Calculated properties

Crystal, Space group, System, Theory, Remark, Result
vapor-phase SiH3(NiPr2) splitting into neutral SiH3 and NiPr2 fragments, -, -, r2SCAN-D4//ωB97X-D3(BJ), not checked against measurements, "bond strength (BDE, 0 K) 3.36 eV"
gaseous SiH3(StBu)⁻, -, "doublet, anion of: (tert-butanethiolato)silane", ωB97X-D3(BJ), the ion is at best metastable, energy of zero-point vibrations 3.959 eV
gaseous SnH3(SMe), -, -, PBE0-D3(BJ), -, d_Sn-H (central atom-ligand bond) 1.703 Å; d_Sn-S (central atom-ligand bond) 2.396 Å; central Sn atomic charge from intrinsic atomic orbitals 0.67 e; Q_Bader of the central Sn 1.45 e
adatom of molybdenum on (111)-oriented b.c.c. molybdenum, -, "larger supercell (135 sites), unreconstructed surface", r²SCAN, not checked against measurements; this ideal face wouldn't be stable in equilibrium; uses lower magnetic states in which it wasn't relaxed, E_form vs. bulk 0.21 eV
gaseous Mn(iPr-amd)⁻, -, "sextet, anion of: (N,N'-diisopropylacetamidinato)manganese", ωB97X-D3(BJ), -, "net Hirshfeld charge on the Mn atom -0.42 e; Hirshfeld charge on the N,N'-diisopropylacetamidinato ligand -0.58 e; Hirshfeld spin population on the Mn atom 4.90; Hirshfeld spin population on the N,N'-diisopropylacetamidinato ligand 0.10"
gas-phase reaction dmbd → CH3C(CH2)C(CH2)CH2 + H, -, "dmbd: 2,3-dimethylbutadiene", a collision-limit estimate on ωB97M(2)//PBE0-D3(BJ) with Lindemann falloff, not checked against measurements, log10 of the upper limit to the rate constant in s⁻¹ at 300 °C in 100 Pa of N2 -17.3
monoclinic HfO2, -, "B interstitial, ground-state configuration along the migration path", HSE06, a rival form or path lies close; not checked against measurements, "lowest principal value of the defect elastic dipole, q = +3, Fermi energy at the valence-band maximum (expansion positive) -2.5 eV; intermediate principal value of the elastic dipole tensor (positive = expansive) for charge state +3, Fermi level at the VBM 15.6 eV; maximum eigenvalue of the elastic dipole tensor Pij for q = +3 and EF = E_VBM (positive = expansive) 18.8 eV"
"missing O atom with 2 F atoms added, near the boundary of amorphous Al2O3 on amorphous SiO2", -, 0.6 Å into the a-Al2O3 from interface 1, HISS, one site in one model; shallow levels aren't counted, charge state stable throughout the band gap of amorphous Al2O3 0.00 e
single Ga-for-Ir substitution 0.6 Å under the terminating Si plane of IrSi(011), -, "b < a < c setting, Ga relaxes off-site", rev-vdW-DF2, this method missed its lab check on pure metals, ΔE for host + GaH3(g) → host with Ga in place of one Ir + 3/2 H2(g) + Ir(s) -1.14 eV
interstitial W inside the layer in free-standing monolayer WS2 (2H) under 2% biaxial tension, -, -, HSE06, the same atoms are lower as another defect; such values missed their lab check, (+1/0) level relative to the valence band maximum 0.16 eV; (+1/0) level's depth below the conduction band minimum 1.71 eV; absolute (+1/0) transition level (vacuum level = 0) -5.86 eV
"H_i near the Si3N4/Al0.25Ga0.75N interface, both polar faces of Al0.25Ga0.75N", -, "3.6 Å into the Al0.25Ga0.75N from interface 1, the metal face, (0001), of Al0.25Ga0.75N against Si3N4, bonded to 1 N at charge +1, bonded to 1 Al + 2 Ga at charge -1", HSE06, "one site in one model; the H stays a proton, with its electrons on the stack's own atoms; this method missed its lab check", "isotropic HFCC (69Ga) of the atom with the largest spin population, charge state 0 2016.0 MHz"
"bare Cu(110) following bromine adsorption, 11.2 × 10¹⁴ cm⁻² Br added", -, "reaction HBr(g) → Br(surface) + 1/2 H2(g), lateral cell area of 0.72 nm²", rev-vdW-DF2//r2SCAN+rVV10, "r2SCAN+rVV10 missed its lab check; a rebuilt layer, which a real surface needn't reach", "coverage-averaged reaction energy, 0 → this coverage -1.04 eV"
homonuclear pair of neutral iridium atoms in isolation, -, "spin-polarized (unrestricted), lowest state found", scalar-relativistic LDA, unlike r2SCAN's, net number of unpaired spins at a separation of 0.9 Å 2; net number of unpaired spins at a separation of 1.8 Å 0.00
the gas-phase ligand exchange CrO2Cl2 + BH3 → CrH(O)2Cl + BH2Cl, -, -, ωB97M-V//ωB97X-D3(BJ), not checked against measurements, relative enthalpy ΔH of the singlet TS in step 1 of 2 at 298 K (separated reactants as zero) -11.5 kJ/mol
Ru, "P6_3/mmc, No. 194", "vacancy-trapped phosphorus, P in 12-fold Ru coordination", r²SCAN, -, d_min(P-Ru) 2.63 Å; distance from P to the nearest ideal Ru lattice site (vacant) 0.00 Å
amorphous SiO2 with one OH group per six Si atoms (Si36O75H6 model), -, "reaction Si-OH + H2 → Si-H + H2O of one molecule with one Si-OH bond, attack at Si in 4-fold O coordination, leaving O attached to 1 H and 1 Si with a bond angle of 114°, at one 1.62 Å bond selected for a low-energy TS", rev-vdW-DF2 on r2SCAN+rVV10 geometries, "barely checked against measurements; the glass is a bond-switching model; probably about 0.2 eV too low, to judge by coupled cluster on molecules; the highest of 2 saddles", energy of the activated complex relative to the free gas and the bare glass 2.11 eV; activation energy relative to the molecule's lowest-energy state next to the bond 2.23 eV
4H-SiC, -, "Y substituting for C, 2a site, CN = 4 (Si), d_avg = 1.89 Å", r²SCAN, -, "local magnetic moment on the Y atom in charge state +4, within its PAW sphere 0.18 μ_B; local magnetic moment on the Y atom in charge state +2, within its PAW sphere 0.28 μ_B"
non-crystalline InGaZnO4 formed by cooling at 270 kelvin per picosecond, -, "In atom (bonded to 6 O; 3.09 Å from the defect) at interstitial H (charge -1; as H on metal; nearest metals Ga at 1.6 Å, Zn at 2.3 Å, Zn at 2.5 Å, In at 3.1 Å and Ga at 3.1 Å)", LAK on r2SCAN geometries, "such values missed their lab check, which had only other elements; a learned potential made the glass; usually not the lowest form at this charge", C_Q(¹¹⁵In) 359 MHz
Ga dangling bond (backed by two As and one O) with added F near the interface of Al2O3 on cation-terminated In0.5Ga0.5As(001), -, "0.4 Å beneath interface 1 in In0.5Ga0.5As, upper cation-terminated (001) In0.5Ga0.5As–Al2O3 interface", HISS, "one site in one model; the site was built around H, so may be tight; a lower structure may be missing; not checked against measurements", "binding energy with respect to atomic F (positive = exothermic binding), q = 0 → 0 5.37 eV; E_bind(F) (relative to the isolated atom, εF at the VBM of In0.5Ga0.5As, positive if exothermic) 4.37 eV; F removal energy referenced to the free atom at EF = (Ec + Ev)/2 of In0.5Ga0.5As (positive if bound) 4.79 eV; Eb vs. free F atom (EF = Ec of In0.5Ga0.5As, > 0 if bound) 5.20 eV"
wurtzite ZnO with tin substituted on 4.17% of cation sites and a compensating cation-vacancy concentration of 4.17% of cation sites, -, "zero pressure, one Zn44Sn2O48 SQS", r2SCAN+rVV10, this method missed its lab check, "ion-clamped dielectric constant perpendicular to c 4.43; ε∞,∥ 4.47"
gaseous TaCl(OEt), -, name: chloro(ethoxo)tantalum, ωB97M-V//ωB97X-D3(BJ), not checked against measurements; a ground state's spin is unsure, VDE (anion) 1.26 eV
free pair of neutral beryllium and tin atoms, -, "lowest potential curve found, separated-atom asymptote set to zero", scalar-relativistic CCSD(T), not checked against measurements, interaction energy at a separation of 0.4 Å 812.3 eV; interaction energy at a separation of 0.45 Å 601.1 eV; interaction energy at a separation of 0.5 Å 458.3 eV; interaction energy at a separation of 0.6 Å 275.5 eV; interaction energy at a separation of 0.7 Å 165.6 eV; interaction energy at a separation of 0.8 Å 102.2 eV
wurtzite GaN, P63mc, "Sb on N's site, net spin 1 μB at charge +1 and 0 μB at charge 0", HISS + one-dimensional multiphonon theory with HSE06 coupling, "from an extrapolated curve; such values missed their lab check badly, and real capture can be far faster", "hole trapping cross-section at 300 K, direct multiphonon mechanism, trap charge 0 before capture 1.6e-16 cm²"
bixbyite In2O3(111) ALD starting surface with 3.4 bridging hydroxyls (OH) per nm², -, "reaction O-H* + O-GaMe2* → (O)2GaMe* + CH4 (later ligand exchange; following O-H* + GaMe3 → O-GaMe2* + CH4; the grafted Ga is bonded to one O and one OH of the surface), 1.78 nm² slab cell", ωB97M-V//r2SCAN+rVV10, not checked against measurements; may be largely strain, "ΔE to the non-interacting products (reaction energy) 1.24 eV; ΔE_rxn (adsorbed products, before desorption) 1.01 eV; product desorption energy 0.23 eV"